Computed values

compound  space group  method  result
BaSr3Ag4  Im-3m  r²SCAN  ε_2^inter(0.5 eV) 34; ε_2^inter(0.75 eV) 7.3; ε_2^inter(1 eV) 4.4; ε_2^inter(1.25 eV) 2.7; ε_2^inter(1.5 eV) 2.5; ε_2^inter(2 eV) 7.7
IrCuZn  No. 12  r²SCAN  ε_2^inter(0.5 eV) 99; ε_2^inter(0.75 eV) 55; ε_2^inter(1 eV) 49; ε_2^inter(1.25 eV) 35; ε_2^inter(1.5 eV) 25; ε_2^inter(2 eV) 21
YGa3  P63/mmc  r²SCAN  ε_2^inter(3 eV) 17; ε_2^inter(5 eV) 8.9
HfZr2C3  P-3m1  r²SCAN  ε_2^inter(0.5 eV) 30; ε_2^inter(0.75 eV) 32; ε_2^inter(1 eV) 25; ε_2^inter(1.25 eV) 20; ε_2^inter(1.5 eV) 17; ε_2^inter(2 eV) 15
Sr2NiGa3Ge4  No. 115  r²SCAN  ε_2^inter(0.5 eV) 73; ε_2^inter(0.75 eV) 46; ε_2^inter(1 eV) 30; ε_2^inter(1.25 eV) 22; ε_2^inter(1.5 eV) 22; ε_2^inter(2 eV) 17
Ag12ZnAl6  R-3  r²SCAN  ε_2^inter(0.5 eV) 163; ε_2^inter(0.75 eV) 71; ε_2^inter(1 eV) 39; ε_2^inter(1.25 eV) 30; ε_2^inter(1.5 eV) 24; ε_2^inter(2 eV) 17
YCu4Ag  F-43m  r²SCAN  ε_2^inter(3 eV) 9.2; ε_2^inter(5 eV) 5.5
Y4CuZn2Ga  No. 166  r²SCAN  ε_2^inter(0.5 eV) 28; ε_2^inter(0.75 eV) 12; ε_2^inter(1 eV) 9.0; ε_2^inter(1.25 eV) 14; ε_2^inter(1.5 eV) 19; ε_2^inter(2 eV) 17
Sc2Cu5Zn12  R-3m  r²SCAN  ε_2^inter(0.5 eV) 164; ε_2^inter(0.75 eV) 85; ε_2^inter(1 eV) 47; ε_2^inter(1.25 eV) 28; ε_2^inter(1.5 eV) 17; ε_2^inter(2 eV) 12
LaAu2Sn2  P21/m  r²SCAN  ε_2^inter(3 eV) 14; ε_2^inter(5 eV) 6.8
Y3Pt7Cu2  No. 166  r²SCAN  ε_2^inter(0.5 eV) 74; ε_2^inter(0.75 eV) 57; ε_2^inter(1 eV) 48; ε_2^inter(1.25 eV) 42; ε_2^inter(1.5 eV) 34; ε_2^inter(2 eV) 22
ordered Mg0.25Zn0.75  No. 194  r²SCAN  ε_2^inter(0.5 eV) 93; ε_2^inter(0.75 eV) 68; ε_2^inter(1 eV) 81; ε_2^inter(1.25 eV) 83; ε_2^inter(1.5 eV) 72; ε_2^inter(2 eV) 26